Simulation summary

| crystal | case | functional | remark | result |
|---|---|---|---|---|
| atomic Ir on single-layer graphene (isolated adatom) | - | PBEsol | the same calculation in r2SCAN+rVV10 missed its lab check on metal adatoms | energy of adsorption from the free atom (negative for stable adsorption) -1.880 eV |
| amorphous 2:1:2 indium-gallium-zinc oxide | In atom (bonded to 5 O and 1 H; to 6 O without the defect; 2.13 Å from the defect) at an O vacancy holding one H (charge -1; as H on metal; the missing O was bonded to 2 In and 2 Zn; nearest metals Zn at 2.0 Å, In at 2.1 Å, In at 2.3 Å, Zn at 2.4 Å and Ga at 2.7 Å) | HSE06 on r2SCAN geometries | such values missed their lab check, which had only other elements; a learned potential made the glass; it may ionize in a larger cell; metals trap two of the electrons, and in HSE06 such forms are almost never as stable as charge +1 | indium-115 quadrupolar coupling C_Q 146 MHz |
| the reaction MoO2(acac)2(g) + 7/4 CO(g) → Mo(s) + 7/4 CH3CHCHC(CH3)O(g) + 3 CO2(g) | acac: acetylacetonate | ωB97M-V with measured sublimation enthalpies | this method missed its lab check | heat of reaction at 298 K (ΔH) -0.77 eV |
| dissociation of adsorbed CH3NH into CH3N* and H* on Al-terminated RuAl(100) | - | rev-vdW-DF2 | this method missed its lab check | ETS − EIS, with the adsorbed reactant as initial state 1.40 eV |
| amorphous InGaZnO4 of low density (5.53 g/cm³) | O atom (bonded to 2 Ga and 2 Zn; to 2 Ga and 3 Zn without the defect; 3.51 Å from the defect) at interstitial H (charge -1; as a hydroxyl; nearest metals Zn at 2.4 Å, Zn at 2.4 Å, Ga at 2.5 Å, In at 2.9 Å and Ga at 2.9 Å) | r²SCAN | not checked against measurements; a learned potential made the glass; metals trap two of the electrons, and in HSE06 such forms are almost never as stable as charge +1; includes a lasting rearrangement of the glass; without the cell's charged background, about 0.2 eV higher per unit of positive charge; with the core hole its sign may differ | initial-state contribution to the O 1s binding energy shift from the average over O atoms in the defect-free film -0.09 eV; initial-state chemical shift of the O 1s XPS binding energy from the same atom's defect-free value 0.06 eV |
| monoclinic HfO2 | H in an interstitial position adjacent to an O interstitial, charge 0, spin 1/2, about C1 symmetry, nucleus: O with 1 H at 0.97 Å and 3 Hf at 2.26 to 2.38 Å, part of the defect, 2.02 Å from the atom with the most spin | HSE06 | this charge is never the stable one | ¹⁷O isotropic hyperfine coupling constant -77.5 MHz; uniaxial hyperfine constant b of the oxygen-17 nucleus (A∥ = a + 2b) -44.1 MHz; ¹⁷O nuclear quadrupole coupling e²Qq/h 4.52 MHz; asymmetry of the EFG tensor 0.78; net spin within the atom's Voronoi cell 0.244 electrons; s contribution to the site's PAW-sphere spin magnetisation 0.011 electrons |
| amorphous SiO2 with 4.1 OH per nm² | reaction O-H* + MoO2Cl2 → O-MoO2Cl* + HCl at a full inhibitor layer of pyridine (bound by pyridine → pyridine*; 2.1 per nm²), 1.45 nm² cell | r2SCAN+rVV10 | one patch of a glass that a learned potential made; the slab has a lower form | qB(reacting Mo, TS) from Bader charge analysis 2.57 e; qB(reacting Cl, TS) from Bader charge analysis -0.65 e |
| amorphous In-Ga oxide (In:Ga = 1:1) | O atom (bonded to 3 In and 1 Ga at 2.03 to 2.29 Å), defect-free, quenched sample 1 | r²SCAN | such values missed their lab check; a learned potential made the glass | ¹⁷O quadrupole coupling constant (C_Q) -1.71 MHz; asymmetry ηQ of the quadrupole coupling tensor 0.85 |